First-principles data

GaAl3As4 (P3m1), neutral Al-on-As antisite (site 4 of 4), 32-atom cell; DFT-LDA; calculated gap between filled and empty levels 0.000 eV
V (Im-3m), (10-11) surface, 10.2 Å film; TM; work function 4.92 eV [experimental value: V (Im-3m): work function = 4.3 eV (bulk)]
Mg3N2(11-20) surface (R-3c), thickness t = 10.8 Å; sX-LDA; calculated smallest direct gap 0.991 eV [experimental value: bulk Mg3N2 (anti-bixbyite, Ia-3): band gap = 2.8 eV]
Fe4IrAl5(1 1 0) surface (P4/mmm), thickness t = 4.1 Å; DFT (PBEsol); work function 4.59 eV
NdRh2Ge2(1 0 0) surface (I4/mmm), thickness t = 4.1 Å; DFT (PBEsol) (remark: doubtful); net magnetic moment 0.71 μB per atom
SnGe4 (Imma); vdW-DF-cx; density of states within about 0.4 eV of the Fermi level 0.078 states/eV per atom
Zr3Ru3Ge2Si (P-62m); r2SCAN meta-GGA; density of states within about 0.4 eV of the Fermi level 0.444 states/eV per atom
MnAgZn(1 0 0) surface (P4/nmm), thickness t = 4.2 Å; DFT-LDA (remark: doubtful: the cell's symmetry or starting geometry may have kept it from a lower structure); work function 3.62 eV